Within r2SCAN meta-GGA, P occupying a lattice site of Si with additional H near the interface between a film of Si₄O₅N₂ and its Si(001) substrate (in the silicon, 3.5 Å away from interface 1) (remark: one site in one model; its depth differs with its charge; this method missed its lab check) is found to have a silicon-hydrogen bond length, charge state 0 of 1.527 Å, an ω_e of the Si-H stretch, charge state 0 of 1887 1/cm, an anharmonic ν(Si-H), q = 0 of 1785 1/cm, a harmonic Si-D stretching-mode wavenumber in the 0 charge state of 1358 1/cm and an anharmonic Si-D stretching frequency, charge state 0 of 1305 1/cm.
an O vacancy with added H and F near the interface of HfO2/SiO2 on Si(001) (0.1 Å into the amorphous SiO2 from interface 1, the upper (001) face of Si against SiO2) was studied in r2SCAN meta-GGA (remark: one site in one model; this method missed its lab check), where its silicon-hydrogen bond length, charge state 0 equals 1.489 Å, its ω_e of the Si-H stretch, charge state 0 equals 2145 1/cm, its anharmonic ν(Si-H), q = 0 equals 2062 1/cm, its harmonic Si-D stretching-mode wavenumber in the 0 charge state equals 1543 1/cm and its anharmonic Si-D stretching frequency, charge state 0 equals 1500 1/cm.